Computed values

Q: What does r²SCAN+U give for TiNi8Y7OF39 in P2?
A: The formation enthalpy is -3.41 eV per atom.

Task: estimate the r2SCAN result for Ru3Pt2ZnO12 in Cmmm.
Answer: maximum local moment m_max 1.29 μB, saturation magnetic polarisation Js 0.12 T and absolute spin polarisation at the Fermi level 78 %

Task: estimate the r²SCAN+rVV10 result for AlRbCl4 in Pnma.
Answer: total magnetic moment per atom 0.00 μB per atom

Q: What does r2SCAN give for Sn6AgPt3 in I4/mmm?
A: The formation enthalpy is -0.28 eV per atom.